Computed values

Formula  Symmetry  Case  Functional  Remark  Result
ZrU2O4Cl8(001) slab  P-1  -  r2SCAN  -  ionization potential (semilocal DFT) 7.85 eV; EA (semi-local DFT) 6.40 eV
ordered K0.25Na0.75PtAsS2(001) slab  P1  against: InP  r2SCAN+rVV10  from the mean of two faces 0.4 eV apart  ionization potential (semilocal DFT) 4.74 eV; EA (semi-local DFT) 2.91 eV
chalcopyrite BeSiAs2(110) slab  I-42d  -  r2SCAN+rVV10  -  ionization potential (semilocal DFT) 5.37 eV; EA (semi-local DFT) 4.10 eV
NaF2  Pnnm  (101) surface  r2SCAN+rVV10  -  ionization potential (semilocal DFT) 8.55 eV; EA (semi-local DFT) 6.18 eV
Sb2O3(SO4)2  R32  (0001) surface  r2SCAN+rVV10  -  ionization potential (semilocal DFT) 9.66 eV; EA (semi-local DFT) 6.61 eV
HfCdY2Rb4O8(0001) slab  P312  -  r2SCAN+rVV10  -  ionization potential (semilocal DFT) 1.53 eV; EA (semi-local DFT) -2.22 eV
BeHgO2(001) slab  P2_1  against: Si  r2SCAN+rVV10  -  ionization potential (semilocal DFT) 6.94 eV; EA (semi-local DFT) 5.43 eV
KLiO  Cmce  (100) surface  r2SCAN+rVV10  -  ionization potential (semilocal DFT) 1.80 eV; EA (semi-local DFT) -1.51 eV
Sc4C3(100) slab  I-43d  -  r2SCAN+rVV10  -  ionization potential (semilocal DFT) 3.07 eV; EA (semi-local DFT) 2.53 eV
BiBa2SbO6(01-12) slab  R-3  -  r2SCAN  -  ionization potential (semilocal DFT) 3.91 eV; EA (semi-local DFT) 1.58 eV
ordered CaHg2.5Cd2.5O6HCl(0001) slab  R3m  -  r2SCAN+D3  -  ionization potential (semilocal DFT) 8.03 eV; EA (semi-local DFT) 6.58 eV
Bi3O10N2(001) slab  P2  -  r2SCAN+rVV10  -  ionization potential (semilocal DFT) 8.01 eV; EA (semi-local DFT) 7.28 eV
Be3CrO6  P-421m  (001) surface  r2SCAN+rVV10  -  ionization potential (semilocal DFT) 9.33 eV; EA (semi-local DFT) 6.48 eV
AlGaS3(0001) slab  P-3m1  -  r2SCAN+rVV10  about 2.1 eV less on a face of like energy  ionization potential (semilocal DFT) 7.61 eV; EA (semi-local DFT) 5.43 eV
InBrCl2(101) slab  P4_2/mnm  atoms: as cut  r2SCAN+rVV10  -  ionization potential (semilocal DFT) 6.54 eV; EA (semi-local DFT) 4.18 eV
M-type gadolinium orthotantalate(110) slab  C2/c  atoms: as cut, against: SiC  r2SCAN  -  ionization potential (semilocal DFT) 4.20 eV; EA (semi-local DFT) -0.37 eV; CBO relative to cubic SiC (no hybrid functional) 4.85 eV; hole barrier height from cubic SiC without a hybrid functional -1.99 eV; limiting carrier injection barrier from cubic SiC without a hybrid functional -1.99 eV
calcium silicon nitride(110) slab  I-42d  -  r2SCAN+rVV10  about 0.6 eV less on a face of like energy  ionization potential (semilocal DFT) 4.82 eV; EA (semi-local DFT) 0.32 eV
ordered Ca2Ge0.5Si0.5O4(100) slab  P2_1/m  -  r2SCAN+rVV10  -  ionization potential (semilocal DFT) 4.66 eV; EA (semi-local DFT) 0.32 eV
LiTlZnO3  C2221  (130) surface  r2SCAN+rVV10  about 0.8 eV less on a face of like energy  ionization potential (semilocal DFT) 6.25 eV; EA (semi-local DFT) 5.63 eV
CsRbCu2TiSnO6  P21/m  (001) surface  r2SCAN+rVV10  -  ionization potential (semilocal DFT) 2.54 eV; EA (semi-local DFT) 1.09 eV
Ge3Si3AsN7(10-10) slab  P31c  -  r2SCAN  -  ionization potential (semilocal DFT) 5.75 eV; EA (semi-local DFT) 2.51 eV
V2ZnBi2O9(100) slab  Cmc2_1  -  r2SCAN+rVV10  -  ionization potential (semilocal DFT) 8.30 eV; EA (semi-local DFT) 7.23 eV
SnTiCu2Cs2O6(001) slab  P2_1/m  -  r2SCAN+rVV10  -  ionization potential (semilocal DFT) 3.02 eV; EA (semi-local DFT) 1.56 eV
WCaSr2O6(001) slab  P2_1/c  against: GaN  r2SCAN  from the mean of two faces 1.3 eV apart; about 1.7 eV more on a face of like energy  ionization potential (semilocal DFT) 5.44 eV; EA (semi-local DFT) 1.79 eV